First-principles data

- NiSeS (R-3m, rhombohedral), 2D sheet, thickness 1 layer: r²SCAN+rVV10 density of states within about 0.2 eV of the Fermi level 0.418 states/eV per atom
- YAlGeO5 (Pbam), Si substituting for Al, 1 in 4: r2SCAN lattice constant a 7.149 Å, lattice constant b 8.411 Å, lattice constant c 5.622 Å, mean distance from the doped site to its 6 nearest neighbours 1.802 Å, change in volume per atom -0.201 %
- Sc<sub>2</sub>Sb<sub>2</sub>S<sub>3</sub>Se<sub>3</sub> (R3m, rhombohedral), N<sub>S</sub> defect (site 1 of 3), on 1 of 12 sublattice sites: rVV10 (remark: doubtful) substitution energy 2.50 eV
- NiBF<sub>5</sub> (C2/c, monoclinic), O<sub>F</sub> defect (site 1 of 3), on 1 of 20 sublattice sites: PBEsol (remark: not the ground state; doubtful) calculated widest gap near the Fermi level 0.459 eV
- Y<sub>3</sub>ScO<sub>6</sub> (R-3, rhombohedral), La<sub>Sc</sub> defect (site 2 of 2), on 1 of 4 sublattice sites: r2SCAN calculated widest gap near the Fermi level 4.867 eV, calculated gap between filled and empty levels 4.867 eV
- Ba5As3 (P63/mcm): r2SCAN volume 37.9 Å³/atom
- La<sub>5</sub>Pd<sub>2</sub>Ga (Fmmm, orthorhombic), neutral Va<sub>La</sub> defect (14-fold site), relative to the pure elements, supercell of 32 atoms: BEEF-vdW (remark: doubtful: it includes the strain energy of another functional's geometry) defect formation energy 0.89 eV
- La<sub>3</sub>Pd<sub>4</sub> (R-3, rhombohedral), Ba<sub>La</sub> defect, on 1 of 12 sublattice sites: PBEsol substitution energy 0.87 eV
- FeCoPBr (Pmm2, orthorhombic), 2D sheet, number of layers: 4: rev-vdW-DF2 density of states within about 0.2 eV of the Fermi level 0.696 states/eV per atom
- Sr8Ag (I4/mmm), (001) surface, 6.6 Å film: WC density of states within about 0.2 eV of the Fermi level 0.699 states/eV per atom
- SnGe<sub>8</sub>Si<sub>3</sub> (P1, triclinic), Ga<sub>Ge</sub> defect (site 6 of 8), on 1 of 16 sublattice sites: HSE06 (remark: doubtful: it includes the strain energy of another functional's geometry) substitution energy 0.45 eV
- InGaBAs3 (P1), neutral In-on-Ga antisite (site 1 of 2), 24-atom cell: AM05 calculated gap between filled and empty levels 0.020 eV
- Ag<sub>2</sub>CuAl<sub>2</sub> (R-3m, rhombohedral), (10-11) face, 7.4 Å thick layer: PBEsol (remark: doubtful: the reference from which the result counts may be unsound) surface energy 1.13 J/m2
- TaNi (P4/nmm, tetragonal), (001) face, 5.8 Å thick layer: PBEsol calculated band gap 0.00 eV
- NbW2ReSe8 (Imm2, orthorhombic): r²SCAN+D3(BJ) lattice constant a 3.312 Å, lattice constant b 26.15 Å, lattice constant c 5.733 Å
- Pt<sub>2</sub>Au<sub>3</sub>Ag<sub>2</sub> (C2/m, monoclinic), (100) face, 9.5 Å thick layer: r2SCAN work function 5.24 eV
- CrRh<sub>2</sub>, (001)-oriented film, thickness ≈ 11 Å, Mo substituted for the outermost Cr: PBEsol mean distance to the nearest neighbour 2.570 Å, height between the outermost atoms 9.379 Å, distance from a replaced site to the nearest atom of the rest of the film 2.608 Å
- Fe9PtNi2 (P4/mmm), Ag substituting for Fe (next to 8 Fe), 1 in 18: SOGGA (remark: doubtful: the cells may differ in a second way, such as a distortion that only some of them made, so their differences needn't come from the stated change) net spin moment of the cell 45.89 μB
- La2Ir2Pt2P3 (I-4m2), neutral Pt vacancy, 36-atom cell: BEEF-vdW density of states within about 0.4 eV of the Fermi level 0.392 states/eV per atom
- Y2RhSi3 (P63/mmc), Hf substituting for Y (next to 12 Si), 1 in 8: HSE06 density of states within about 0.4 eV of the Fermi level 0.229 states/eV per atom
- GaAl<sub>5</sub>P<sub>6</sub> (P31m, trigonal): HSE06 calculated widest gap near the Fermi level 2.504 eV, calculated gap between filled and empty levels 2.504 eV
- MgLa2P2 (P4/mbm), (101) surface, 10.6 Å film: PBEsol work function 3.10 eV
- NbAu2 (P6/mmm), Li substituting for Nb, 1 in 9: HSE06 density of states within about 0.4 eV of the Fermi level 0.310 states/eV per atom
- MgZr<sub>3</sub> (Pmmn, orthorhombic), neutral Mg<sub>Zr</sub> defect (site 2 of 2), supercell size: 32 atoms: r²SCAN-L density of states within about 0.4 eV of the Fermi level 1.103 states/eV per atom